Calculated properties

Q: What does GGA-PBEsol give for rhombohedral LaSbIn2O6 in R32?
A: The calculated E_gap is 1.29 eV.

Task: estimate the GGA-PBE result for Pd2HgAg in C2/m (-2% biaxial strain in the (010) plane).
Answer: calculated E_gap 0.00 eV

Q: What does PBE0@PBE give for trigonal Al3P2As in P3m1?
A: The calculated E_gap is 2.65 eV.

Q: What does HSE06@PBE give for hexagonal HfSiC2 in P63mc (under biaxial strain of +1.6% in the (0001) plane)?
A: The calculated E_gap is 1.95 eV.

Q: What does GGA-PBEsol give for orthorhombic Zn7SSe6 in Imm2?
A: The calculated E_gap is 1.28 eV.

Task: estimate the WC result for trigonal ordered In0.5Al0.5Bi in P3m1.
Answer: calculated E_gap 0.00 eV

Task: estimate the GW (G0W0@PBE) result for rhombohedral HfZrNi2Sn2 in R3m (under uniaxial strain of +2% in the [0001] direction, other dimensions fixed).
Answer: calculated E_gap 0.82 eV

Task: estimate the mBJ result for rhombohedral ordered Cd0.4Zn0.6S in R3m.
Answer: calculated E_gap 2.98 eV

Q: What does HSE06@PBE give for GaNbO4 in Cmmm (+1.5% biaxial strain in the (001) plane, other dimensions held)?
A: The calculated E_gap is 3.44 eV.

Q: What does rSCAN give for monoclinic TiCoNi2Ge4 in Pm?
A: The calculated E_gap is 0.00 eV.

Q: What does PBEsol+D3(BJ) give for tetragonal ordered In0.5Al0.5N in I-42d?
A: The calculated E_gap is 1.54 eV.
As measured, In0.5Al0.5N (alloy, wurtzite, P63mc) has an optical gap of 2.56 eV (film, sputtered on sapphire, degenerate n-type 10^20-10^21 cm-3, Burstein-Moss shifted).

Task: estimate the GGA-PBEsol result for trigonal ordered Ga0.75Al0.25Sb in P3m1 (remark: doubtful: the gap is so narrow that the bands may be crossed or inverted).
Answer: calculated E_gap 0.10 eV